DFT results

* Zr6Sn2Si in P-62m, No. 189: r2SCAN average atomic basin volume of zirconium from Bader analysis 18.3 Å³, average atomic basin volume of tin from Bader analysis 31.3 Å³, average atomic basin volume of silicon from Bader analysis 25.1 Å³